NaAgCo2O4 in C2/m, monoclinic by GGA-PBEsol (remark: doubtful) → conduction-band effective mass 0.70 mₑ
ordered Na1.25Li0.75O in P-43m, cubic by mBJ → conduction-band effective mass 0.60 mₑ